Calculated properties

Within DFT-PBEsol, the band of the rock of CH3 bonded to C (mixed with the rock of CH3 bonded to N; the lower in wavenumber of 2 such; one mode per cell) at the reacting site after the step O-H* + (O)2Hf(NEtMe)2* → (O)3Hf(NEtMe)* + HNEtMe (earlier: Hf(NEtMe)4 binds at O-H and loses NEtMe as HNEtMe, then the grafted group loses NEtMe as HNEtMe to another O-H) on amorphous SiO2 with 4.1 OH per nm² (1.5 nm² cell) (remark: not checked against measurements; one small patch, and a learned potential made the glass; the product may have lower forms) is found to have a surface-normal component of the infrared intensity per cell of 40 km/mol.